DFT results

We ran PBEsol ΔSCF on r2SCAN+rVV10 geometries on a surface O atom (bonded to H and Ti, and to Ti of the adsorbate; donating an H bond to O; level with the adsorbate-free surface's top heavy atom) beside the adsorbed product of the step O-Ti(OiPr)3* + O3 → O-Ti(OiPr)2(OCMe2-OOOH)* (earlier: Ti(OiPr)4 binds at O-H and loses OiPr as iPrOH) on hydroxylated anatase TiO$_2$ (001) facet with 4.7 singly coordinated OH groups per nm² (adsorbed at an areal density of 0.78/nm²) (remark: its lab check passed, but had no case like this; the real surface's full reconstruction is left out; the product may have lower forms) and found that its core-level O 1s binding energy (from the vacuum level of the adsorbate-free surface, calibrated to one measured line) is 536.79 eV and its core-level O 1s binding-energy shift (relative to the substrate's own line) is 1.10 eV. We ran r2SCAN ΔSCF on r2SCAN+rVV10 geometries on a surface O atom (bonded to Si, and to Zr of the adsorbate; 0.4 Å below the adsorbate-free surface's top heavy atom; one of 2 alike) beside the adsorbed product of the step O-H* + O-Zr(NMe2)3* → (O)2Zr(NMe2)2* + HNMe2 (earlier: Zr(NMe2)4 binds at O-H and loses NMe2 as HNMe2) on amorphous SiO$_2$ with 4.1 OH groups/nm² (adsorbed at an areal density of 0.69/nm²) (remark: its lab check passed, but had no case like this; one small patch, and a learned potential made the glass; the surface is metastable, as it has a lower form; the product may have lower forms) and found that its core-level O 1s binding energy (from the vacuum level of the adsorbate-free surface, calibrated to one measured line) is 536.71 eV, its core-level O 1s binding-energy shift (relative to the substrate's own line) is -1.49 eV, its initial-state part of the O 1s shift (relative to the substrate's own line) is -0.86 eV and its final-state (screening) part of the O 1s shift (relative to the substrate's own line) is -0.63 eV. We ran HSE06 ΔSCF on r2SCAN+rVV10 geometries on a surface O atom (bonded to 4 Al; 2.3 Å below the surface's top heavy atom; one of 10 alike) of (1$\bar{1}$02) face of alpha-phase Al$_2$O$_3$, hydroxylated to 4.1 terminally bound and 4.1 bridge-bonded OH per nm² and found that its core-level O 1s binding energy (from the vacuum level, calibrated to one measured line) is 535.82 eV and its core-level O 1s binding-energy shift (relative to the substrate's own line) is 0.06 eV. We ran RPBE ΔSCF on r2SCAN+rVV10 geometries on an O atom (in CHO; bonded to C, and to Ir of the surface) of reacted HCHO (split into CHO (on Ir) and H (on Ir)) on bare Ir(111) (coverage 0.98 per nm²) (remark: other products may be lower) and found that its core-level O 1s binding energy (from the Fermi level, calibrated to one measured line) is 531.02 eV. We ran HSE06 ΔSCF on r2SCAN+rVV10 geometries on an O atom (in Cl2HMoO2; bonded to Mo; accepting an H bond from O) of reacted MoO2Cl2 (split into Cl2MoO (on Ge and H) and O (on Ge and Si)) on OH/H-terminated Si$_{0.5}$Ge$_{0.5}$(100) (OH on Si and H on Ge of each dimer, alternating sides along the row) (adsorbed at an areal density of 0.82/nm²) (remark: its lab check passed, but had no case like this; one random arrangement of the alloy; other products may be lower; less sure, as electrons probably drifted into a level that the hole pulls down) and found that its core-level O 1s binding energy (from the vacuum level of the adsorbate-free surface, calibrated to one measured line) is 535.58 eV. We ran r2SCAN ΔSCF on r2SCAN+rVV10 geometries on a surface O atom (bonded to 3 Ti; accepting an H bond from N; 0.1 Å below the adsorbate-free surface's top heavy atom) beside reacted SiMe2(NMe2)2 (turned into C6H19N2Si (with H from the slab, with no bond to the surface)) on TiN(111), with a full layer of O in the places of the next N, and H on one O in three (coverage 1.08 per nm²) (remark: its lab check passed, but had no case like this; an idealized termination; other products may be lower; the hole is probably overscreened in this small cell) and found that its core-level O 1s binding energy (from the Fermi level, calibrated to one measured line) is 530.45 eV. When an O atom (bonded to H and O; donating an H bond to O) of intact adsorbed H2O2 on Mo(110)-(2×1) with 0.5 ML of O in threefold hollow sites (adsorbed at an areal density of 0.89/nm²) is calculated with RPBE ΔSCF on r2SCAN+rVV10 geometries (remark: at best metastable, as a reacted form is lower), the core-level O 1s binding energy (from the Fermi level, calibrated to one measured line) is 532.60 eV. We ran PBEsol ΔSCF on r2SCAN+rVV10 geometries on a surface O atom (bonded to H and 3 In; 0.1 Å above the adsorbate-free surface's top heavy atom) beside reacted acetylacetone (enol) (split into C5H7O2 (on In) and H (on O)) on bare bixbyite In2O3(111) (coverage 0.56 per nm²) (remark: other products may be lower) and found that its core-level O 1s binding energy (from the vacuum level of the adsorbate-free surface, calibrated to one measured line) is 537.00 eV and its core-level O 1s binding-energy shift (relative to the substrate's own line) is 1.90 eV. We ran RPBE ΔSCF on r2SCAN+rVV10 geometries on an O atom (bonded to C, and to Si of the surface; O-C 1.39 Å, O-surface Si 1.75 Å) of intact adsorbed W(CO)6 on pristine CoSi$_2$(111) terminated by a complete Si–Co–Si triple layer (adsorbed at an areal density of 0.91/nm²) (remark: its lab check passed, but had no case like this; partly dissociated, with a bond stretched by over 18%; at best metastable, as a reacted form is lower) and found that its core-level O 1s binding energy (from the Fermi level, calibrated to one measured line) is 530.95 eV. We ran PBEsol ΔSCF on r2SCAN geometries on an O atom (bonded to 1 Al at 1.76 Å and 2 Hf at 2.03 to 2.08 Å; bonded to the added Al; 4.0 Å into the amorphous HfO2 from the electrode's outer plane) at Al on Hf's site (3.1 Å into the amorphous HfO2 from the electrode's outer plane) in a stack of amorphous HfO2 between TiN(001) electrodes with 5.2 more O per nm² (remark: atoms' shifts narrowly missed their lab check; one small model of the interface; the stack has a lower, rebuilt form; includes a wider rearrangement of the stack; the oxide's binding energies are probably too high) and found that its core-level O 1s binding energy (from the Fermi level, calibrated to one measured line) is 529.82 eV. When the mean line of the regular O atoms inside the amorphous SiO2 in a stack of SiO2 on Si(001) under 1.5% biaxial tension is calculated with HSE06 ΔSCF (remark: one small model of the interface), the core-level O 1s binding energy (from the valence band maximum of Si, calibrated to one measured line) is 532.43 eV. When an O atom (bonded to C and Si, and to Ru of the surface) of intact adsorbed SiMe3(OMe) on pristine RuAl (110) facet (adsorbed at an areal density of 1.00/nm²) is calculated with RPBE ΔSCF on r2SCAN+rVV10 geometries (remark: its lab check passed, but had no case like this; at best metastable, as a reacted form is lower), the core-level O 1s binding energy (from the Fermi level, calibrated to one measured line) is 532.62 eV. When an O atom (bonded to 3 Zr at 2.08 to 2.22 Å; 4.0 Å into the amorphous ZrO2 from the electrode's outer plane) in a stack of TiN(001)–amorphous ZrO$_2$–TiN(001) junction with O added at an areal density of 5.2 nm⁻² is calculated with LAK ΔSCF on r2SCAN geometries (remark: atoms' shifts narrowly missed their lab check; one small model of the interface; the oxide's binding energies are probably too high), the core-level O 1s binding energy (from the Fermi level, calibrated to one measured line) is 529.68 eV. When an O atom (bonded to O, and to Si of the surface) of intact adsorbed O3 on amorphous Si3N4 with 4.3 NH2 and 4.3 NH per nm² (coverage 0.86 per nm²) is calculated with r2SCAN ΔSCF on r2SCAN+rVV10 geometries (remark: its lab check passed, but had no case like this; one small patch, and a learned potential made the glass; the surface is metastable, as it has a lower form; at best metastable, as a reacted form is lower; less sure, as electrons probably drifted into a level that the hole pulls down), the core-level O 1s binding energy (from the vacuum level of the adsorbate-free surface, calibrated to one measured line) is 536.56 eV. We ran PBEsol ΔSCF on HSE06 geometries on the mean line of the regular O atoms inside the amorphous SiO2 in a stack of SiO$_2$ on the (001) surface of relaxed Si$_{0.5}$Ge$_{0.5}$ (remark: one small model of the interface; the alloy is an ordered stand-in) and found that its core-level O 1s binding energy (from the valence band maximum of Si0.5Ge0.5, calibrated to one measured line) is 533.22 eV. When an O atom (in C5H7CuO2; bonded to C and Cu) of the adsorbed product of the step Cu(acac)2 → Cu(acac)* + acac* on uncovered (0001) face of ruthenium (adsorbed at an areal density of 0.99/nm²) is calculated with r2SCAN ΔSCF on r2SCAN+rVV10 geometries (remark: its lab check passed, but had no case like this; the product may have lower forms), the core-level O 1s binding energy (from the Fermi level, calibrated to one measured line) is 531.19 eV.